According to r2SCAN+rVV10 with HSE06 band edges, B_{i} in α-arsenic(III) selenide (Δμ_i = 0 for all elements, relative to the elemental phases) (remark: a lower state may be missing; not checked against measurements) has a defect formation enthalpy with the Fermi energy at midgap of 1.39 eV and a stable charge state q at midgap E_F of 1 e.
At the r2SCAN with HSE06 band edges level, Gd_{Si} in 3C-silicon carbide (Δμ_i = 0 for all elements, relative to the elemental phases) (remark: not converged with the cell's size; the guest's 4f shell is frozen; not checked against measurements) shows a defect formation enthalpy with the Fermi energy at midgap of 4.80 eV and a stable charge state q at midgap E_F of 0.00 e.
At the r2SCAN with HSE06 band edges level, P_{Si} in GeSi3 [P-4m2, No. 115] (ordered alloy, Wyckoff 1c, site coordination 4 Si, d_avg = 2.36 Å, all Δμ = 0 vs. the pure elements) (remark: not checked against measurements) shows a defect formation enthalpy with the Fermi energy at midgap of -0.04 eV and a stable charge state q at midgap E_F of 1 e.
At the r2SCAN with HSE06 band edges level, Ru on Al's site in GaAl7N8 [Cm] (an ordered alloy, on the 4b site with 4 N neighbours at a mean 1.89 Å, with the pure elements as reservoirs) (remark: not checked against measurements) shows a defect formation enthalpy with the Fermi energy at midgap of 6.58 eV and a stable charge state q at midgap E_F of 1 e.
At the r2SCAN with HSE06 band edges level, B on Zr's site in HfZrO4 [P21] (an ordered alloy, with the pure elements as reservoirs) (remark: not checked against measurements) shows a defect formation enthalpy with the Fermi energy at midgap of 5.58 eV and a stable charge state q at midgap E_F of -1 e.
At the HSE06 level, Na on Y's site in rhombohedral YOF [R-3m] (with the pure elements as reservoirs) (remark: a hybrid suits this metal reservoir poorly; not checked against measurements) shows a defect formation enthalpy with the Fermi energy at midgap of 6.08 eV, a stable charge state q at midgap E_F of -2 e, a defect formation energy ΔH_D,q (q = 0, E_F = E_V) of 8.99 eV and a defect formation energy ΔH_D,q (q = -2, E_F = E_V) of 12.71 eV.
According to HSE06, substitutional vanadium on the Zr site in ferroelectric orthorhombic zirconium oxide (Δμ_i = 0 for all elements, relative to the elemental phases) (remark: a hybrid suits this metal reservoir poorly; not checked against measurements) has a defect formation enthalpy with the Fermi energy at midgap of 3.56 eV, a stable charge state q at midgap E_F of -1 e, a defect formation energy ΔH_D,q (q = +1, E_F = E_V) of 1.89 eV, a defect formation energy ΔH_D,q (q = 0, E_F = E_V) of 3.75 eV, a defect formation energy ΔH_D,q (q = -1, E_F = E_V) of 6.33 eV and a defect formation energy ΔH_D,q (q = -2, E_F = E_V) of 10.71 eV.
At the r2SCAN with HSE06 band edges level, Ge_{Zn} in zincite (zinc(II) oxide) (Δμ_i = 0 for all elements, relative to the elemental phases) (remark: not checked against measurements) shows a defect formation enthalpy with the Fermi energy at midgap of -1.12 eV and a stable charge state q at midgap E_F of 2 e.
According to HSE06, Sn_{Sc} in cubic scandium(III) oxide (8a site, 6-fold coordinated by O, average neighbour distance 2.12 Å, with elemental reservoirs) (remark: a hybrid suits this metal reservoir poorly; not checked against measurements) has a defect formation enthalpy with the Fermi energy at midgap of 5.35 eV, a stable charge state q at midgap E_F of 1 e, a defect formation energy ΔH_D,q (q = +1, E_F = E_V) of 2.49 eV and a defect formation energy ΔH_D,q (q = -1, E_F = E_V) of 11.35 eV.
According to HSE06, Ca_{Mo} in molybdenite (molybdenum(IV) sulfide) [P63/mmc, No. 194] (Δμ_i = 0 for all elements, relative to the elemental phases) (remark: a hybrid suits this metal reservoir poorly; not checked against measurements) has a defect formation enthalpy with the Fermi energy at midgap of 2.89 eV, a stable charge state q at midgap E_F of -1 e, a defect formation energy ΔH_D,q (q = 0, E_F = E_V) of 3.49 eV, a defect formation energy ΔH_D,q (q = -1, E_F = E_V) of 3.62 eV and a defect formation energy ΔH_D,q (q = -2, E_F = E_V) of 4.41 eV.
According to HSE06, Se on O's site in α-Al2O3 [R-3c] (with the pure elements as reservoirs) (remark: not checked against measurements) has a defect formation enthalpy with the Fermi energy at midgap of 9.18 eV, a stable charge state q at midgap E_F of 0.00 e and a defect formation energy ΔH_D,q (q = 0, E_F = E_V) of 9.18 eV.
According to HSE06, Zr_{In} in zinc-blende indium(III) arsenide [F-43m, No. 216] (Δμ_i = 0 for all elements, relative to the elemental phases) (remark: a hybrid suits this metal reservoir poorly; not checked against measurements) has a defect formation enthalpy with the Fermi energy at midgap of -0.57 eV, a stable charge state q at midgap E_F of 1 e and a defect formation energy ΔH_D,q (q = +1, E_F = E_V) of -0.78 eV.